Computed values

Formula & Symmetry & Case & Theory & Change in volume [%] \\
\hline
cesium sodium lanthanum chloride & P4/mmm, No. 123 & under 2 GPa pressure & DFT (r2SCAN) & -7.730 \\
Si$_{2}$CGe & P3m1, No. 156 & under 4 GPa pressure & DFT (LDA) & -4.204 \\
Rb$_{2}$Sn$_{2}$H$_{5}$Br & P4/mmm, No. 123 & under 2 GPa pressure & DFT-PBE & -9.277 \\
Sb$_{4}$Al$_{2}$P$_{3}$As$_{3}$ & P3m1, No. 156 & under 2 GPa pressure & PBE+D3(BJ) & -6.819 \\
Ba$_{3}$Mg$_{2}$Bi$_{3}$ & P$\bar{4}$m2, No. 115 & under 3 GPa pressure & DFT-PBE & -11.84 \\
Pd3Bi2AlCl2 & I-4m2 & at 2 GPa & PBE+D3(BJ) & -3.937 \\
YSc$_{4}$GaN$_{6}$ & P4mm, No. 99 & under 3 GPa pressure & DFT-PBEsol & -1.542 \\
InLiO & P4$_{2}$22, No. 93 & under 8 GPa pressure & DFT-PBE & -12.17 \\